Within r²SCAN, monoclinic KSnS2 (C2/m) is found to have a ΔE_f of -0.84 eV atom⁻¹. Within PBE, triclinic NaScMnH7 (P1) is found to have a ΔE_f of -0.26 eV atom⁻¹. Within r²SCAN, monoclinic Ni4Fe4Ge3O16 (Pm) is found to have a ΔE_f of -1.56 eV atom⁻¹. triclinic NaMoSi2O6 (P-1) was studied in HSE06, where its ΔE_f equals -2.48 eV atom⁻¹. In the lab, PbSO3 (phase not stated) shows a formation enthalpy of -669.9 kJ/mol (298 K). PbSO3 (P21/m) was studied in PBE, where its ΔE_f equals -1.27 eV atom⁻¹. Within optB86b-vdW, rhombohedral AlSbO3 (R-3) is found to have a ΔE_f of -2.31 eV atom⁻¹. tetragonal Zr2Ni2Sn (P4/mbm) was studied in r²SCAN, where its ΔE_f equals -0.59 eV atom⁻¹. Within r²SCAN, Gd2OsGe (Amm2) is found to have a ΔE_f of -0.48 eV atom⁻¹. Within r2SCAN+rVV10, orthorhombic Co2TaTe2 (Pnma) is found to have a ΔE_f of -0.25 eV atom⁻¹. Hf5GeC4 (P63/mmc) was studied in PBE, where its ΔE_f equals -0.89 eV atom⁻¹. hexagonal TcBe2 (P63/mmc) was studied in PBE, where its ΔE_f equals -0.39 eV atom⁻¹. Within PBE0, Mg5B6O14 (P-1) is found to have a ΔE_f of -2.66 eV atom⁻¹. Within r²SCAN, tetragonal RbInH2 (I4/m) is found to have a ΔE_f of -0.18 eV atom⁻¹. Within r²SCAN, A15 V3Rh is found to have a ΔE_f of -0.36 eV atom⁻¹. Within HSE06, tetragonal SrF4 (P4/nmm) is found to have a ΔE_f of -2.26 eV atom⁻¹. rhombohedral Ag3VO4 (R3m) was studied in r²SCAN, where its ΔE_f equals -1.23 eV atom⁻¹. tetragonal Be2MnF6 (I4/mmm) was studied in r2SCAN+U, where its ΔE_f equals -3.24 eV atom⁻¹. Within PBE, orthorhombic TaIr (Pmma) is found to have a ΔE_f of -0.56 eV atom⁻¹. rhombohedral CsYCdTe3 (R3m) was studied in r²SCAN, where its ΔE_f equals -1.28 eV atom⁻¹. Co2O(AsO4) (C2/c) was studied in r2SCAN+U, where its ΔE_f equals -1.33 eV atom⁻¹. When ZrO2 (monoclinic, P21/c) is measured, the formation enthalpy is -1094.8 kJ/mol (298 K). Within HSE06, cubic ZrO2 is found to have a ΔE_f of -3.54 eV atom⁻¹. Within r²SCAN, rhombohedral SrPbLuTaO6 (R3) is found to have a ΔE_f of -3.04 eV atom⁻¹. Within HSE06, hexagonal KMnH3 (P63/mmc) is found to have a ΔE_f of -0.16 eV atom⁻¹. ThPt2Cu (Pnma) was studied in r²SCAN, where its ΔE_f equals -0.93 eV atom⁻¹. orthorhombic NaLaGe (Pnma) was studied in HSE06, where its ΔE_f equals -0.54 eV atom⁻¹. When RbBF4 (Pnma) is measured, the formation enthalpy is -1880 kJ/mol. Within PBE, tetragonal RbBF4 (I41/amd) is found to have a ΔE_f of -3.02 eV atom⁻¹. Within r²SCAN, rhombohedral Tm3ScS6 (R3) is found to have a ΔE_f of -2.33 eV atom⁻¹. YZr2Cu4Si4 (Immm) was studied in PBE, where its ΔE_f equals -0.61 eV atom⁻¹. Pd3Sb (Pmmn) was studied in r²SCAN, where its ΔE_f equals -0.39 eV atom⁻¹. Within r2SCAN+rVV10, tetragonal BaZr2N3I (P4/nmm) is found to have a ΔE_f of -1.73 eV atom⁻¹. Experimentally, VBr2 (P-3m1) has a formation enthalpy of -365.3 kJ/mol (298 K). trigonal VBr2 (P-3m1) was studied in r2SCAN+rVV10, where its ΔE_f equals -1.28 eV atom⁻¹. Within r²SCAN, rhombohedral CaPt(CN)2 (R-3m) is found to have a ΔE_f of -0.36 eV atom⁻¹.